Simulation summary

Crystal  Space group  Case  Functional  Density of states within about 0.2 eV of the Fermi level [states/eV per atom]
Ca1 Cu4 P2  R-3m, #166  +0.5% biaxial strain parallel to (0001)  DFT-LDA  0.197
Cr3Si-type V3Pt  -  uniaxially strained by +0.75% along [110]  TM  1.432